DFT results

[r2SCAN meta-GGA] ScTiCu4In2 (space group P4/mmm, #123), neutral missing indium atom (site 1 of 2), 32-site supercell: density of states within about 0.4 eV of the Fermi energy = 0.409 states/eV per atom
[DFT (PBEsol)] MgAu5As (space group P4/mmm), Zn substituting for Au (10-fold site), 1 in 20: density of states within about 0.4 eV of the Fermi energy = 0.349 states/eV per atom
[r2SCAN meta-GGA] 1T-TaS2 (space group P-3m1, #164): density of states within about 0.4 eV of the Fermi energy = 0.454 states/eV per atom
[DFT (PBEsol)] Sc5Rh6Ga (space group Immm, #71), neutral missing scandium atom (site 2 of 3), 24-site supercell: density of states within about 0.4 eV of the Fermi energy = 0.337 states/eV per atom
[SCAN+rVV10] Pt2Si (space group P31m, #157), platinum-site aluminum (11-fold site), 1-in-18 replacement: density of states within about 0.4 eV of the Fermi energy = 0.191 states/eV per atom
[TM] PtNi3CuAl3 (space group P4mm), Co substituting for Pt, 1 in 4: density of states within about 0.4 eV of the Fermi energy = 0.469 states/eV per atom
[HSE06 hybrid DFT] Sr4Nb3O10 (space group I4/mmm, #139), strontium-site yttrium (9-fold site), 1-in-8 replacement: density of states within about 0.4 eV of the Fermi energy = 0.228 states/eV per atom
[PBEsol+D3(BJ)] InAl5N3P3 (space group P3m1, #156), neutral native nitrogen interstitial, 48-site supercell: density of states within about 0.4 eV of the Fermi energy = 0.137 states/eV per atom
[OFR2] Sc2SiTe (space group R-3m, #166), silicon-site phosphorus, 1-in-7 replacement: density of states within about 0.4 eV of the Fermi energy = 0.223 states/eV per atom
[r2SCAN meta-GGA] Hf3Te2 (space group I4/mmm): density of states within about 0.4 eV of the Fermi energy = 0.517 states/eV per atom
[DFT (PBEsol)] La2Au3Zn6 (space group P31m, #157), neutral missing zinc atom (8-fold site), 33-site supercell: density of states within about 0.4 eV of the Fermi energy = 0.586 states/eV per atom
[DFT (PBEsol)] CsUZrTe5 (space group Pmma, #51), neutral missing zirconium atom, 32-site supercell: density of states within about 0.4 eV of the Fermi energy = 0.961 states/eV per atom, spin polarisation in the vicinity of the Fermi level = 62.25 %, net spin magnetisation per cell = 5.251 μB, largest local spin magnetic moment μ_spin = 1.621 μB